Zr3S5Se (P1, #1), substitutional Br impurity at the Se site (BrSe), 1 in 4 by r2SCAN+D3(BJ) (remark: doubtful) => substitution energy -0.44 eV
2H-GaAs by HSEsol => calculated widest gap near the Fermi level 1.419 eV, calculated gap between filled and empty levels 1.419 eV; vs experiment: GaAs (F-43m): band gap 1.4 eV (300 K)
MgMnO2 (C2/m) by r2SCAN meta-GGA => largest spin moment on one atom 4.365 μB
Cd8SSe2Te5 (Pmm2, #25), neutral antisite Se on the Te sublattice (SeTe) (site 1 of 3), 32-atom cell by r2SCAN meta-GGA => mean outward shift of the defect site's first shell of neighbours -0.133 Å, largest shift of a host atom 0.159 Å
Y2Pd2Cu3 (C2/m), (100) surface, 13.3 Å film by r2SCAN meta-GGA => work function 3.33 eV
(001) Rh2AsSb surface (P2_1/c, #14), 8.7 Å film by HSE06 hybrid DFT (remark: doubtful: it includes the strain energy of another functional's geometry) => surface energy 1.58 J/m²
Pd3Cu (P63/mmc), (0001) surface, 11.1 Å film by PBEsol+SOC => surface energy 1.61 J/m²
(010) BiAsS3 surface (Pnma, #62), 3.8 Å film by HISS => calculated band gap 3.25 eV
YSb4Te7 (P-3m1, #164) by r2SCAN+D3(BJ) => density of states within about 0.4 eV of the Fermi level 0.389 states/eV per atom
Mg2CdZn2Te5 (I-4m2), (100) surface, 4.4 Å film by AM05 => ionization energy 5.44 eV
LiH2SeI (Pmma, #51), substitutional As impurity at the Se site (AsSe), 1 in 8 by DD-r2SCANH => calculated gap between filled and empty levels 3.139 eV, net spin moment of the cell 1 μB
AuZr3C (Cmcm, #63), neutral Zr monovacancy (VZr) (15-fold site), 30-atom cell by r2SCAN meta-GGA => largest shift of a host atom 0.166 Å
(001) TaHfGe surface (P4/nmm, #129), 14.8 Å film by HSE06 hybrid DFT => density of states within about 0.2 eV of the Fermi level 0.791 states/eV per atom
Pt3Sr (R-3m, #166) by DFT (PBEsol) => density of states within about 0.4 eV of the Fermi level 0.577 states/eV per atom
Sc2Al3SiGe (Cm) by DFT (PBEsol) => bulk modulus 97 GPa
Tl3ClBr2 (Immm), (010) surface, 13.0 Å film by r2SCAN meta-GGA => electron affinity 2.48 eV
Rh3CaO4 (Pm-3n, #223), neutral O monovacancy (VO), 32-atom cell, from the pure elements by revTPSS (remark: doubtful: it includes the strain energy of another functional's geometry) => formation energy 3.01 eV
AgNi6S8 (R-3, #148), substitutional Se impurity at the S site (SeS) (next to 1 Ag and 3 Ni), 1 in 16 by SOGGA => density of states within about 0.4 eV of the Fermi level 0.584 states/eV per atom
BiAs3Se3O4 (Amm2) by r2SCAN meta-GGA (remark: doubtful: the cell and its end members may not have kept one structure) => energy of mixing from Bi4Se3O4 and As4Se3O4 in the Amm2 structure 34.35 meV/atom
Ga2In6As5Sb3 (Pm, #6), substitutional Ge impurity at the Sb site (GeSb) (next to 1 Ga and 3 In), 1 in 6 by DFT (PBEsol) => calculated gap between filled and empty levels 0.000 eV
Ru6W2Si3Ge (I4mm, #107) by PET-OMat-S (machine-learned potential) => bulk modulus 258 GPa
GaZn2PtSc4 (R-3m, #166), neutral antisite Sc on the Zn sublattice (ScZn), 32-atom cell by DFT (PBEsol) => density of states within about 0.4 eV of the Fermi level 0.769 states/eV per atom
(001) Sn13Fe2 surface (P-1, #2), 15.7 Å film by DFT (PBEsol) => mean distance to the nearest neighbour 2.598 Å, distance between the film's outermost nuclei 14.14 Å, shortest distance between two atoms 2.362 Å
(11-20) Zn5SSe3Te surface (R3m, #160), 4.0 Å film by PBEsol+D3(BJ) => calculated smallest direct gap 2.919 eV